[r2SCAN+rVV10] C₁₂H₇N₃OS (Cc, no. 9): elastic constant (C44) = 4.9 GPa, elastic constant (C55) = 5.1 GPa, elastic constant (C66) = 6.0 GPa, elastic constant (C15) = -0.7 GPa, elastic constant (C25) = 0.4 GPa, elastic constant (C35) = 1.5 GPa
[r2SCAN] Hf₂Ga₂Al₃ (C2/m, no. 12): elastic constant (C46) = -3.8 GPa
[r2SCAN+U+rVV10] AgCu₂CoF₈ (P1, no. 1): elastic constant (C11) = 139 GPa, elastic constant (C12) = 55.7 GPa, elastic constant (C13) = 56.5 GPa, elastic constant (C22) = 111 GPa, elastic constant (C23) = 44.6 GPa, elastic constant (C33) = 109 GPa
[r2SCAN] Hf₂Ru₃In (P4/mmm, no. 123): elastic constant (C11) = 362 GPa, elastic constant (C12) = 124 GPa, elastic constant (C13) = 122 GPa, elastic constant (C33) = 336 GPa, elastic constant (C44) = 83.8 GPa, elastic constant (C66) = 101 GPa
[r2SCAN] LaAgIn (P6̄2m, no. 189): elastic constant (C11) = 95.0 GPa, elastic constant (C12) = 38.3 GPa, elastic constant (C13) = 55.5 GPa, elastic constant (C33) = 94.9 GPa, elastic constant (C44) = 36.5 GPa
[r2SCAN] MnCrVS₄ (Cm, no. 8): elastic constant (C11) = 130 GPa, elastic constant (C12) = 45.1 GPa, elastic constant (C13) = 43.4 GPa, elastic constant (C22) = 130 GPa, elastic constant (C23) = 48.7 GPa, elastic constant (C33) = 155 GPa
[r2SCAN] BaGa₂Ge₂O₈ (C2/c, no. 15): elastic constant (C44) = 18.3 GPa, elastic constant (C55) = 32.8 GPa, elastic constant (C66) = 19.6 GPa, elastic constant (C15) = 8.2 GPa, elastic constant (C25) = -13.8 GPa, elastic constant (C35) = 0.0 GPa
[r2SCAN] Cu2O3 (R-3c): elastic constant (C11) = 330 GPa, elastic constant (C12) = 151 GPa, elastic constant (C13) = 151 GPa, elastic constant (C33) = 309 GPa, elastic constant (C44) = 106 GPa, elastic constant (C14) = -4.0 GPa